{"compound": "scandium aluminum nitride Sc₅AlN₆", "space_group": "#8", "method": "GGA-PBEsol", "density [g/cm³]": 3.672, "mean distance to the nearest neighbour [Å]": 2.071, "lattice constant a [Å]": 10.89, "lattice constant b [Å]": 3.609, "lattice constant c [Å]": 7.729, "β of the conventional cell [°]": 90.73}
{"compound": "NiPSe₃", "space_group": "#148", "method": "rev-vdW-DF2", "remark": "not the ground state", "density [g/cm³]": 5.266, "mean distance to the nearest neighbour [Å]": 2.306, "lattice constant a [Å]": 6.156, "lattice constant c [Å]": 18.83, "mean distance from the Ni site to its 6 nearest neighbours [Å]": 2.492}
{"compound": "molybdenum platinum selenide MoPt₂Se₆", "space_group": "#164", "method": "rev-vdW-DF2", "density [g/cm³]": 8.416, "mean distance to the nearest neighbour [Å]": 2.542, "lattice constant a [Å]": 3.656, "lattice constant c [Å]": 16.36, "mean distance from the Mo site to its 6 nearest neighbours [Å]": 2.604}
{"compound": "ordered Ga₀.₇₅In₀.₂₅Sb", "space_group": "#156", "method": "GGA-PBEsol", "density [g/cm³]": 5.606, "mean distance to the nearest neighbour [Å]": 2.672, "lattice constant a [Å]": 4.381, "lattice constant c [Å]": 14.45, "mean distance from the Sb site to its 4 nearest neighbours [Å]": 2.693}
{"compound": "cubic CaTiO₃", "expt.": "a = 3.81 Å (E2_1 (perovskite type)); CaTiO3 (perovskite, Pnma): density 4 g/cm³ (specific gravity)", "method": "GGA-PBE", "density [g/cm³]": 3.854, "mean distance to the nearest neighbour [Å]": 2.103, "lattice constant a [Å]": 3.884, "mean distance from the Ca site to its 12 nearest neighbours [Å]": 2.746}
{"compound": "NbHfSiGe", "space_group": "#47", "method": "GGA-PBE", "density [g/cm³]": 8.912, "mean distance to the nearest neighbour [Å]": 2.684, "lattice constant a [Å]": 3.750, "lattice constant b [Å]": 3.840, "lattice constant c [Å]": 4.815, "mean distance from the Hf site to its 12 nearest neighbours [Å]": 2.938}
{"compound": "barium iron iodide Ba₂FeI₆", "space_group": "#225", "method": "LDA", "density [g/cm³]": 6.213, "mean distance to the nearest neighbour [Å]": 2.812, "lattice constant a [Å]": 10.53, "mean distance from the Ba site to its 12 nearest neighbours [Å]": 3.723}
{"compound": "AuGa intermetallic", "space_group": "#156", "method": "GGA-PBE", "density [g/cm³]": 12.00, "mean distance to the nearest neighbour [Å]": 2.740, "lattice constant a [Å]": 3.208, "lattice constant c [Å]": 24.85, "mean distance from the Ga site to its first shell of neighbours [Å]": 2.833}
{"compound": "Y2Pt2PSb", "space_group": "R3m", "method": "GGA-PBE", "density [g/cm³]": 8.819, "mean distance to the nearest neighbour [Å]": 2.730, "lattice constant a [Å]": 4.590, "lattice constant c [Å]": 22.31, "mean distance from the P site to its 4 nearest neighbours [Å]": 2.795}
{"compound": "ScCu₂PS₂", "space_group": "#139", "method": "GGA-PBEsol", "density [g/cm³]": 4.152, "mean distance to the nearest neighbour [Å]": 2.392, "lattice constant a [Å]": 3.672, "lattice constant c [Å]": 15.85, "mean distance from the Sc site to its 6 nearest neighbours [Å]": 2.595}
{"compound": "indium scandium aluminum antimonide InScAl₂Sb₄", "space_group": "#25", "method": "GGA-PBEsol", "density [g/cm³]": 4.547, "mean distance to the nearest neighbour [Å]": 2.715, "lattice constant a [Å]": 4.454, "lattice constant b [Å]": 8.841, "lattice constant c [Å]": 6.500, "mean distance from the Sc site to its 4 nearest neighbours [Å]": 2.821}
{"compound": "CdCl2-type NiCl₂", "space_group": "#166", "expt.": "density 3.55 g/cm³ (hexagonal, 298 K), a = 3.47 Å", "method": "rev-vdW-DF2", "density [g/cm³]": 3.685, "mean distance to the nearest neighbour [Å]": 2.384, "lattice constant a [Å]": 3.450, "lattice constant c [Å]": 17.00, "mean distance from the Ni site to its 6 nearest neighbours [Å]": 2.384}
{"compound": "Ba2ZrPbO6", "space_group": "P4/mmm", "method": "r²SCAN", "density [g/cm³]": 7.273, "mean distance to the nearest neighbour [Å]": 2.282, "lattice constant a [Å]": 4.250, "lattice constant c [Å]": 8.460, "mean distance from the Zr site to its 6 nearest neighbours [Å]": 2.107}
{"compound": "AuGaSe2", "space_group": "P3m1", "method": "GGA-PBEsol", "density [g/cm³]": 7.034, "mean distance to the nearest neighbour [Å]": 2.470, "lattice constant a [Å]": 4.178, "lattice constant c [Å]": 6.633, "mean distance from the Ga site to its 4 nearest neighbours [Å]": 2.541}
{"compound": "nickel iron sulfide Ni₃Fe₂S₂", "space_group": "#166", "method": "GGA-PBEsol", "density [g/cm³]": 6.610, "mean distance to the nearest neighbour [Å]": 2.219, "lattice constant a [Å]": 5.117, "lattice constant c [Å]": 11.70, "mean distance from the Fe site to its first shell of neighbours [Å]": 2.478}
{"compound": "rubidium tantalum niobium oxide Rb₃Ta₂NbO₉", "space_group": "#164", "method": "GGA-PBE", "density [g/cm³]": 7.024, "mean distance to the nearest neighbour [Å]": 2.203, "lattice constant a [Å]": 5.755, "lattice constant c [Å]": 7.048, "mean distance from the Rb site to its 12 nearest neighbours [Å]": 2.878}
{"compound": "ordered In₀.₇₅Al₀.₂₅P₀.₇₅As₀.₂₅", "space_group": "#156", "method": "GGA-PBEsol", "density [g/cm³]": 4.526, "mean distance to the nearest neighbour [Å]": 2.490, "lattice constant a [Å]": 4.109, "lattice constant c [Å]": 13.54, "mean distance from the In site to its 4 nearest neighbours [Å]": 2.553}
{"compound": "Li₂TaSbO₆", "space_group": "#148", "method": "GGA-PBE", "density [g/cm³]": 6.344, "mean distance to the nearest neighbour [Å]": 1.980, "lattice constant a [Å]": 5.213, "lattice constant c [Å]": 13.76, "mean distance from the Sb site to its 6 nearest neighbours [Å]": 2.004}
{"compound": "Ta2Si", "space_group": "I4/mcm", "expt.": "density 13.54 g/cm³ (tetragonal, X-ray density), a = 6.157 Å (tetragonal)", "method": "GGA-PBEsol", "density [g/cm³]": 13.63, "mean distance to the nearest neighbour [Å]": 2.587, "lattice constant a [Å]": 6.141, "lattice constant c [Å]": 5.038, "mean distance from the Si site to its 10 nearest neighbours [Å]": 2.601}
{"compound": "barium titanium lead oxide Ba₂TiPbO₆", "space_group": "#225", "system": "-1.2% biaxial strain in the (001) plane", "method": "GGA-PBEsol", "density [g/cm³]": 7.504, "mean distance to the nearest neighbour [Å]": 2.158, "shortest distance from O to its first shell of neighbours [Å]": 1.942, "longest distance from O to its first shell of neighbours [Å]": 2.182, "strain normal to the (001) plane [%]": 0.835}
{"compound": "yttrium scandium gallium nitride Y₃Sc₂GaN₆", "space_group": "#8", "method": "r²SCAN", "density [g/cm³]": 5.484, "mean distance to the nearest neighbour [Å]": 2.235, "lattice constant a [Å]": 14.73, "lattice constant b [Å]": 3.284, "lattice constant c [Å]": 6.537, "β of the conventional cell [°]": 102.3}
{"compound": "RhCu intermetallic", "space_group": "#59", "method": "GGA-PBE", "density [g/cm³]": 10.43, "mean distance to the nearest neighbour [Å]": 2.635}
{"compound": "B₃N₂As", "space_group": "#187", "method": "r2SCAN+rVV10", "density [g/cm³]": 3.048, "mean distance to the nearest neighbour [Å]": 1.667, "lattice constant a [Å]": 2.887, "lattice constant c [Å]": 20.44, "mean distance from the As site to its 3 nearest neighbours [Å]": 1.667}
{"compound": "palladium ruthenium silicide PdRuSi₂", "space_group": "#11", "method": "GGA-PBE", "density [g/cm³]": 7.676, "mean distance to the nearest neighbour [Å]": 2.436, "lattice constant a [Å]": 5.662, "lattice constant b [Å]": 3.115, "lattice constant c [Å]": 6.468, "β of the conventional cell [°]": 90.49}
{"compound": "mercury zinc bismuth chloride HgZnBiCl", "space_group": "#156", "method": "GGA-PBE", "density [g/cm³]": 6.223, "mean distance to the nearest neighbour [Å]": 2.629, "lattice constant a [Å]": 4.676, "lattice constant c [Å]": 7.193, "mean distance from the Cl site to its 4 nearest neighbours [Å]": 2.930}
{"compound": "magnesium tin oxide MgSn₃O₄", "space_group": "#99", "method": "rVV10", "density [g/cm³]": 5.033, "mean distance to the nearest neighbour [Å]": 2.166, "lattice constant a [Å]": 3.907, "lattice constant c [Å]": 9.606, "mean distance from the Mg site to its 4 nearest neighbours [Å]": 2.004}
{"compound": "B₂NSb", "space_group": "#160", "method": "GGA-PBEsol", "density [g/cm³]": 5.510, "mean distance to the nearest neighbour [Å]": 1.775, "lattice constant a [Å]": 3.195, "lattice constant c [Å]": 16.09, "mean distance from the Sb site to its 4 nearest neighbours [Å]": 2.183}
{"compound": "calcium boride CaB₆", "space_group": "#221", "expt.": "density 2.49 g/cm³ (cubic), a = 4.15 Å (CaB6 type (D21))", "method": "r²SCAN", "density [g/cm³]": 2.457, "mean distance to the nearest neighbour [Å]": 1.867, "lattice constant a [Å]": 4.139, "mean distance from the Ca site to its 24 nearest neighbours [Å]": 3.044}
{"compound": "YZr₂Ni₃Al₃ intermetallic", "space_group": "#44", "method": "GGA-PBE", "density [g/cm³]": 5.823, "mean distance to the nearest neighbour [Å]": 2.601, "lattice constant a [Å]": 7.130, "lattice constant b [Å]": 12.09, "lattice constant c [Å]": 6.992}
{"compound": "Sc₂FeAl₃ intermetallic", "space_group": "#166", "method": "GGA-PBE", "density [g/cm³]": 3.688, "mean distance to the nearest neighbour [Å]": 2.732, "lattice constant a [Å]": 5.307, "lattice constant c [Å]": 12.56, "mean distance from the Sc site to its 16 nearest neighbours [Å]": 3.111}
{"compound": "NiBr2", "space_group": "P-3m1", "expt.": "NiBr2 (R-3m): density 5.1 g/cm³", "method": "rev-vdW-DF2", "density [g/cm³]": 5.217, "mean distance to the nearest neighbour [Å]": 2.533, "lattice constant a [Å]": 3.650, "lattice constant c [Å]": 6.028, "mean distance from the Ni site to its 6 nearest neighbours [Å]": 2.533}
{"compound": "NbWS4", "space_group": "P-6m2", "method": "PBE+D3(BJ)", "density [g/cm³]": 6.233, "mean distance to the nearest neighbour [Å]": 2.434, "lattice constant a [Å]": 3.224, "lattice constant c [Å]": 11.99, "mean distance from the Nb site to its 6 nearest neighbours [Å]": 2.448}